Computed values

the first transition state in the aqueous cleavage of the Ga-O bond of Ga(OH)2(H2O)-OIn(OH)2(H2O) (a cluster model of an oxide of In, Ga, Zn or Sn, such as IGZO or ITO) by HCl, 3 further explicit waters, etchant at 1 mol/L, its parts already together, a path on which the metal first binds the new group; at this point: Ga-Cl forms | B3LYP-D4/C-PCM (remark: the vibrations don't confirm a saddle) | Ga-O distance (bond to the leaving group): 1.912 Å | magnitude of the imaginary frequency: 24 cm-1 | Ga-Cl distance (forming bond): 3.329 Å | angle between the forming bond and the bond to the leaving group: 156 degrees
the aqueous cleavage of the Si-N bond of Si(NHSiH3)(OSiH3)(OH)-NHSiH3 (a cluster model of silicon oxynitride) by OH⁻, 3 further explicit waters, etchant at 1 mol/L, associative path | ωB97M-V/SMD//B3LYP-D4 (remark: this method missed its lab check; in ωB97M-V/SMD it lies below a neighboring minimum, so is no barrier from that side) | Gibbs energy of the third transition state relative to the separated reactants (Si-N breaks, 25 °C): 28.6 kJ/mol
gaseous GeCl2(py), name: dichloro(pyridine)germanium | B2GP-PLYP-D3(BJ)//ωB97X-D3(BJ) (remark: not checked against measurements) | vertical ionization energy: 8.73 eV | adiabatic ionization energy: 7.99 eV | vertical electron affinity: 0.47 eV | adiabatic electron affinity: 0.96 eV | anion vertical detachment energy: 1.28 eV
methyl-terminated amorphous SiO2 with residual OH (2.8 Si-CH3 and 1.4 OH per nm²), a model of SiOCH, reaction O-H* + SiH(NMe2)3 → O-SiH(NMe2)2* + HNMe2 (SiH(NMe2)3 = tris(dimethylamino)silane), lateral cell area: 1.45 nm² | r²SCAN+rVV10 (remark: one patch of a glass that a learned potential made; the slab may have a lower form) | H-N distance at the transition state (a bond that the reaction forms): 1.06 Å | Si-O distance at the transition state (a bond that the reaction forms): 2.48 Å | O-H distance at the transition state (a bond that the reaction breaks): 1.61 Å | Si-N distance at the transition state (a bond that the reaction breaks): 1.87 Å | lower bound on the transition state's imaginary frequency: 63 cm-1 | zero-point correction to the transition-state energy (relative to the separated reactants): 0.12 eV